Simulation summary

When Rh (space group Fm-3m, No. 225) is calculated with DFT (r2SCAN), the density of states N(E) averaged over approximately E_F ± 0.2 eV is 1.277 states/eV per atom and the average band velocity magnitude at E_F is 6.245 10⁵ m/s.
When K (space group Im-3m) (at 4 GPa) is calculated with DFT-PBE, the density of states N(E) averaged over approximately E_F ± 0.2 eV is 0.683 states/eV per atom, the average band velocity magnitude at E_F is 7.735 10⁵ m/s, the modulus of rigidity (Hill average) is 2.85 GPa, the E_Hill is 8.09 GPa, the C11 is 17.74 GPa and the C12 is 15.76 GPa. In the lab, K (Im-3m) at ambient pressure shows a C11 of 3.7 GPa (300 K). In the lab, K (bcc, Im-3m) at ambient pressure shows a shear modulus of 1.3 GPa and a Young's modulus of 3.6 GPa. In the lab, K (cubic, Im-3m) at ambient pressure shows a C12 of 3.14 GPa (single crystal, 295 K).
When L12 ScPt3 (space group Pm-3m, No. 221) (+4.5% [001] uniaxial strain) is calculated with RPBE, the density of states N(E) averaged over approximately E_F ± 0.2 eV is 0.684 states/eV per atom and the average band velocity magnitude at E_F is 3.812 10⁵ m/s.
We ran DFT-PBE on Ag2CuIn (space group I-4m2) and found that its density of states N(E) averaged over approximately E_F ± 0.2 eV is 0.302 states/eV per atom.
We ran DFT-PBEsol on NbRuNiSi2 (space group I-4m2, No. 119) (using the ZrRuNiSi2 cell parameters) and found that its density of states N(E) averaged over approximately E_F ± 0.2 eV is 0.574 states/eV per atom.
When TiCu2Al (space group P2/m, No. 10) (using the NiCu2Al cell parameters) is calculated with DFT-PBEsol, the density of states N(E) averaged over approximately E_F ± 0.2 eV is 0.697 states/eV per atom.
We ran DFT-PBEsol on Al3N2Sb (space group P3m1, No. 156) and found that its density of states N(E) averaged over approximately E_F ± 0.2 eV is 0.170 states/eV per atom, its Drude plasma energy ħω_p averaged over directions is 5.622 eV, its bare in-plane plasma frequency ω_p,ab is 6.850 eV, its c-axis Drude plasma frequency is 0.989 eV, its directionally averaged resistivity–mean free path product is 22.97 10⁻¹⁶ Ω m² and its product of resistivity and electron mean free path in the ab plane is 16.18 10⁻¹⁶ Ω m².
When hcp Ru is calculated with DFT (LDA), the density of states N(E) averaged over approximately E_F ± 0.2 eV is 0.741 states/eV per atom, the average band velocity magnitude at E_F is 7.196 10⁵ m/s, the modulus of rigidity (Hill average) is 220.4 GPa, the E_Hill is 552.3 GPa, the C11 is 658.0 GPa and the C12 is 227.0 GPa. In experiments on it, the shear modulus is 172 GPa, the Young's modulus is 430 GPa, the C11 is 569.9 GPa (hcp, single crystal, 173 K) and the C12 is 188 GPa (hexagonal, single crystal, 298 K).
We ran DFT (LDA) on Pd3Pb (space group Pm-3m) and found that its density of states N(E) averaged over approximately E_F ± 0.2 eV is 0.311 states/eV per atom, its average band velocity magnitude at E_F is 2.246 10⁵ m/s, its modulus of rigidity (Hill average) is 58.61 GPa, its E_Hill is 158.3 GPa, its C11 is 233.6 GPa and its C12 is 148.8 GPa.
When PtCu2Al (space group P-3m1, No. 164) is calculated with WC, the density of states N(E) averaged over approximately E_F ± 0.2 eV is 0.417 states/eV per atom and the average band velocity magnitude at E_F is 6.069 10⁵ m/s.
When Ni2Si (space group I4/mmm, No. 139) (using the Pt2Si cell parameters) is calculated with DFT-PBE, the density of states N(E) averaged over approximately E_F ± 0.2 eV is 0.657 states/eV per atom, the average band velocity magnitude at E_F is 4.700 10⁵ m/s and the max. atomic spin moment m_s is 0.000 μ_B.
When AgCuAl (space group P3m1) is calculated with DFT (r2SCAN), the density of states N(E) averaged over approximately E_F ± 0.2 eV is 0.292 states/eV per atom, the average band velocity magnitude at E_F is 9.587 10⁵ m/s, the modulus of rigidity (Hill average) is 38.27 GPa, the E_Hill is 103.5 GPa, the C11 is 175.7 GPa and the C12 is 96.95 GPa.